Compound  Space group  Case  Theory  Remark  Result  experiment
monoclinic TaMo3Se8  Pm  -  r2SCAN meta-GGA  doubtful: it includes the strain energy of another functional's geometry  ΔHf -0.78 eV atom⁻¹  -
cubic BaSnO3  Pm-3m  Mg substituting for Sn, 1 in 8  r2SCAN meta-GGA  -  M_tot per cell 2 Bohr magnetons; largest local magnetic moment (spin contribution) 0.185 Bohr magnetons  -
orthorhombic VSe2  Cmce  -  rVV10  -  lattice parameter a 3.389 Å; cell parameter along the b axis 5.850 Å; lattice parameter c 25.45 Å; density ρ 5.499 g/cm3; nearest-neighbor distance averaged over all atoms 2.524 Å; avg. interlayer spacing 6.363 Å  -
monoclinic WGeAs(010) surface  C2/m  6.5 Å slab  r2SCAN meta-GGA  -  nearest-neighbor distance averaged over all atoms 2.525 Å; z_max − z_min of the slab's atomic positions 5.211 Å; minimum interatomic distance 2.463 Å  -
Ba2CaMg3  P4/mmm  -  DFT (PBEsol)  -  average DOS within approximately ±0.4 eV of the Fermi level 0.913 states/eV per atom; polycrystalline shear modulus in the Voigt-Reuss-Hill approximation 12.57 GPa; Hill-averaged Young's modulus 31.14 GPa; elastic stiffness c11 26.35 GPa; elastic stiffness c12 16.05 GPa; elastic stiffness c13 15.92 GPa  -
orthorhombic Sc2BiSbO8  Immm  -  r2SCAN meta-GGA  -  conduction-band effective mass 0.32 mₑ  -
monoclinic YSc2AlInN5  C2/m  -  r2SCAN meta-GGA  doubtful  conduction-band effective mass 0.51 mₑ  -
orthorhombic CoSn4(010) surface  Ccce  5.7 Å slab  PBEsol+DMFT  -  highest long-lived on-site d-electron moment in the paramagnetic (PM) phase 0.233 Bohr magnetons; largest instantaneous d-electron local moment 1.343 Bohr magnetons; QP mass enhancement 1.218  -
orthorhombic GeSeTe  Pmm2  free-standing 2D crystal, 2 monolayers  r2SCAN+rVV10  doubtful  work function Φ 4.70 eV  -
orthorhombic La2Pd4Ga3Si  C222  Hg_{Ga} (4-fold site), sublattice concentration 1/9  optB88-vdW  -  average DOS within approximately ±0.4 eV of the Fermi level 0.578 states/eV per atom  -
ilmenite NiTiO3  -  -  r2SCAN meta-GGA  -  ΔHf -2.51 eV atom⁻¹  formation enthalpy -287.35 kcal/mol (298 K)
RbAgC2  P4/mmm  -  DFT (PBEsol)  -  volume per atom 26.1 Å^3/atom  -
monoclinic Ga5AlPAs5  Cm  neutral V_{As} (site 4 of 5), simulation box of 36 atoms  r2SCAN meta-GGA  -  average outward breathing displacement of the defect's nearest neighbours -0.226 Å; displacement d_max of the most displaced host atom 0.607 Å  -
trigonal TiVInC  P-3m1  neutral v_{C} (next to 6 V), simulation box of 32 atoms  r2SCAN meta-GGA  -  average outward breathing displacement of the defect's nearest neighbours -0.101 Å; displacement d_max of the most displaced host atom 0.103 Å  -
HfS2Cl2  -  I_{Cl} in a sheet, sublattice concentration 1/12  MACE-MPA-0 (machine-learned potential)  -  substitution energy 1.12 eV  -
Fe3Co5  P4mm  -  r2SCAN+rVV10  -  average DOS within approximately ±0.4 eV of the Fermi level 0.662 states/eV per atom; spin polarisation near the Fermi level -59.78 %; largest local magnetic moment (spin contribution) 3.029 Bohr magnetons  -
monoclinic ZrTiSe4  P2/m  -  DFT-LDA  -  average DOS within approximately ±0.4 eV of the Fermi level 0.291 states/eV per atom  -
PtSe2  R-3m  sheet, 3 layers  v2-sregTM  -  EA 4.67 eV  -
orthorhombic ZnP2O4H4  Pmma  -  HSE06+D3(BJ)  -  computed largest eigenvalue gap in the neighborhood of the Fermi level 5.819 eV; computed energy of the lowest unoccupied state relative to the highest occupied state 5.819 eV  -
vacancy-ordered double perovskite Rb2HfCl6  Fm-3m  -  DFT (PBEsol)  -  ΔHf -2.05 eV atom⁻¹  -
tetragonal Be2Nb3  P4/mbm  Mn_{Nb} (12-fold site), sublattice concentration 1/18  r2SCAN meta-GGA  -  average DOS within approximately ±0.4 eV of the Fermi level 0.810 states/eV per atom  -
orthorhombic VOF2  Imm2  free-standing 2D crystal, 3 monolayers  HSE06+D3  -  computed VBM–CBM gap 3.67 eV  -
infinite-layer CaCuO2  -  -  DFT-LDA  -  average DOS within approximately ±0.4 eV of the Fermi level 0.185 states/eV per atom  -
Rb2KCu3As2  R-3m  neutral K-on-Rb antisite, 32-atom cell  LC-ωPBE  -  computed largest eigenvalue gap in the neighborhood of the Fermi level 6.200 eV; computed energy of the lowest unoccupied state relative to the highest occupied state 6.200 eV  -